* V$_{7}$Ge [No. 200], In dopant on a Ge site, 1 out of 4: MS0 (remark: doubtful: it includes the strain energy of another functional's geometry) substitutional energy 1.96 eV
* CaAg6Ga4 [P-6m2], Au substituting for Ag (10-fold site), 1 in 18: r2SCAN+rVV10 (remark: doubtful: it includes the strain energy of another functional's geometry) substitutional energy -0.57 eV
* Zr$_{3}$Pd$_{4}$P$_{4}$ [No. 71], Se dopant on a P site (8-fold site), 1 out of 12: HSE06 substitutional energy 0.54 eV
* Ti$_{5}$S$_{4}$ [No. 87], Se dopant on a S site, 1 out of 12: MACE-MPA-0 (machine-learned potential) substitutional energy 0.56 eV
* Y$_{2}$RhSi$_{3}$ [No. 194], Zr dopant on an Y site (next to 12 Si), 1 out of 8: HSE06 (remark: doubtful: it includes the strain energy of another functional's geometry) substitutional energy 0.51 eV
* Pt$_{7}$Cu [No. 225], Pd dopant on a Pt site (next to 12 Pt), 1 out of 28: HSE06 substitutional energy 0.04 eV
* AgSe$_{2}$NbO$_{7}$ [No. 63], Bi dopant on a Se site, 1 out of 8: SOGGA (remark: doubtful: it includes the strain energy of another functional's geometry) substitutional energy -0.78 eV
* NaNb$_{3}$O$_{8}$ [No. 59], Cl dopant on an O site (site 4 of 5), 1 out of 32: r2SCAN substitutional energy 4.33 eV
* Ca$_{2}$Pt$_{3}$PdZn$_{4}$ [No. 21], Cu dopant on a Zn site (site 2 of 3), 1 out of 12: HSE06 substitutional energy 0.65 eV
* Y$_{4}$IrIn [No. 216], Ru dopant on an Ir site, 1 out of 4: HSE06 substitutional energy 1.19 eV
* TiNbMo$_{2}$ [No. 123], Ag dopant on a Mo site, 1 out of 16: r2SCAN (remark: doubtful) substitutional energy 0.33 eV
* Li4OsH6 [R-3c], Ir substituting for Os, 1 in 4: PBEsol substitutional energy 0.23 eV
* ordered Sr$_{0.5}$Ca$_{0.5}$Si$_{2}$ [No. 164], Na dopant on a Ca site, 1 out of 4: PET-OMAD-S (machine-learned potential) substitutional energy 1.29 eV
* Ti3AlC [R-3m], Br substituting for C, 1 in 7: r2SCAN substitutional energy 5.11 eV
* LiHg$_{2}$AlSe$_{4}$ [No. 82], Ag dopant on a Hg site (site 1 of 2), 1 out of 10: PBEsol (remark: doubtful) substitutional energy 1.05 eV
* PtInF$_{6}$ [No. 12], Ge dopant on an In site, 1 out of 4: MACE-MPA-0 (machine-learned potential) (remark: doubtful: it includes the strain energy of another functional's geometry) substitutional energy 0.38 eV
* Mo4AlGeC2 [P-6m2], Ga substituting for Ge, 1 in 4: r2SCAN substitutional energy -0.36 eV
* rhombohedral Al4C3 [R-3m], Ge substituting for C (5-fold site), 1 in 27: r2SCAN substitutional energy 4.57 eV
* Bi$_{2}$InS$_{4}$I [No. 12], Cl dopant on a S site (next to 1 Bi and 2 In), 1 out of 24: SevenNet-l3i5 (machine-learned potential) substitutional energy -0.67 eV
* α′-Ag3In [Pm-3m], Ti substituting for In, 1 in 8: PBEsol substitutional energy 0.61 eV
* Mg5YPt [Cmcm], Cd substituting for Mg (10-fold site), 1 in 30: PET-OMat-S (machine-learned potential) substitutional energy -0.29 eV
* VCo$_{3}$ [No. 221], Ir dopant on a Co site, 1 out of 24: PBEsol substitutional energy -0.29 eV
* ScTiMn$_{4}$ [No. 216], Hf dopant on a Sc site, 1 out of 4: MACE-MPA-0 (machine-learned potential) substitutional energy -0.30 eV
* YScInN3 [P2/m], O substituting for N (next to 3 In, 1 Sc and 2 Y), 1 in 12: HSE06 substitutional energy -2.37 eV
* InGa7P5As3 [Pm], C substituting for P (site 1 of 5), 1 in 10: PET-MAD-S 1.6 (machine-learned potential) substitutional energy 2.76 eV
* Au$_{2}$CuIn [No. 119], Pb dopant on an In site, 1 out of 9: PET-OMat-S (machine-learned potential) substitutional energy 0.90 eV
* CdHg$_{2}$Zn$_{5}$S$_{8}$ [No. 156], Se dopant on a S site (site 5 of 8), 1 out of 24: MS-B86bl (remark: doubtful: it includes the strain energy of another functional's geometry) substitutional energy 0.10 eV
* LaYRu$_{2}$Si$_{2}$ [No. 99], Zr dopant on an Y site, 1 out of 4: rMS-RPBEl (remark: doubtful: it includes the strain energy of another functional's geometry) substitutional energy 0.36 eV
* Ta$_{2}$CN [No. 36], B dopant on a N site, 1 out of 8: HSE06 (remark: doubtful: it includes the strain energy of another functional's geometry) substitutional energy 3.67 eV
* CaCu$_{2}$Al$_{2}$ [No. 139], Ga dopant on an Al site, 1 out of 10: HSE06 substitutional energy -0.05 eV
* Ti$_{3}$Cu$_{4}$Al [No. 25], Ni dopant on a Cu site (site 3 of 3), 1 out of 16: MACE-MPA-0 (machine-learned potential) substitutional energy -0.55 eV
* RbNaZnS$_{2}$ [No. 15], Ag dopant on a Zn site, 1 out of 6: PBEsol substitutional energy 2.16 eV